DFT results

Pt2Sb (space group #129) / PBE / ΔHf -0.19 eV per atom
Se3MoO12 (space group P4) / r2SCAN / ΔHf -0.58 eV per atom